Computed values

formula & space group & system & functional & remark & result \\
\hline
TlSbP$_{2}$S$_{6}$ & P2$_{1}$, #4 & $\mathrm{Br_{S}}$, site 2a at 0.33 0.42 0.0 & r2SCAN+rVV10 with HSE06 band edges & - & transition level above valence band (+1/-1) 1.52 eV; transition level below conduction band (+1/-1) 1.11 eV \\
ordered Mg$_{0.5}$Cd$_{0.5}$Se & P-4m2, #115 & $\mathrm{Cd_{Se}}$ & HSE06 & further charges may be stable & transition level above valence band (+2/+1) 1.76 eV; transition level below conduction band (+2/+1) 0.73 eV; transition level above valence band (+1/0) 2.04 eV; transition level below conduction band (+1/0) 0.46 eV \\
Cu4Zr7S16 & R3m & Cu vacancy, site 3a at 0 0 0.12 & HSE06 & further charges may be stable & transition level above valence band (0/-1) 0.02 eV; transition level below conduction band (0/-1) 1.07 eV \\
BeSiP2 & I-42d & Be on Si's site & r2SCAN with HSE06 band edges & further charges may be stable & transition level above valence band (0/-1) 0.29 eV; transition level below conduction band (0/-1) 1.58 eV; transition level above valence band (-1/-2) 0.66 eV; transition level below conduction band (-1/-2) 1.21 eV \\
Cu$_{6}$SnWSe$_{8}$ & F-43m, #216 & $\mathrm{V_{W}}$ & HSE06 & - & transition level above valence band (0/-1) 0.44 eV; transition level below conduction band (0/-1) 0.62 eV \\
MgGeN$_{2}$ & Cm, #8 & $\mathrm{Ge_{Mg}}$, site 2a at 0 0 0 & DD-RSH-CAM & further charges may be stable & transition level above valence band (+2/+1) 3.02 eV; transition level below conduction band (+2/+1) 0.37 eV \\
ordered Cd$_{0.5}$Zn$_{0.5}$O & Pna2$_{1}$, #33 & $\mathrm{V_{Cd}}$ & HSE06 & - & transition level above valence band (+2/+1) 0.01 eV; transition level below conduction band (+2/+1) 1.59 eV; transition level above valence band (-1/-2) 1.00 eV; transition level below conduction band (-1/-2) 0.60 eV \\
LaBiO$_{4}$ & C2/c, #15 & $\mathrm{Mg_{La}}$ & r2SCAN with HSE06 band edges & further charges may be stable & transition level above valence band (+3/+2) 1.02 eV; transition level below conduction band (+3/+2) 1.43 eV; transition level above valence band (+2/-1) 1.20 eV; transition level below conduction band (+2/-1) 1.26 eV \\
BaSnSi3O9 & P-6c2 & Si-on-Sn antisite & r2SCAN with HSE06 band edges & - & transition level above valence band (+1/0) 1.11 eV; transition level below conduction band (+1/0) 4.69 eV \\
monoclinic Ga$_{2}$O$_{3}$ & - & $\mathrm{S_{O}}$–$\mathrm{Cl_{O}}$ pair & HSE06 & - & transition level above valence band (+3/+1) 1.34 eV; transition level below conduction band (+3/+1) 2.85 eV \\
Be$_{2}$PN$_{3}$ & Cmc2$_{1}$, #36 & $\mathrm{Sc_{Be}}$ & HSE06 & - & transition level above valence band (+1/0) 5.00 eV; transition level below conduction band (+1/0) 1.32 eV; transition level above valence band (0/-1) 5.09 eV; transition level below conduction band (0/-1) 1.24 eV \\
SrAgP & P63/mmc & Dy on the Ag site & r2SCAN with HSE06 band edges & further charges may be stable; 4f levels left out & transition level above valence band (+2/+1) 0.88 eV; transition level below conduction band (+2/+1) 0.01 eV; transition level above valence band (+1/0) 0.89 eV; transition level below conduction band (+1/0) 0.00 eV \\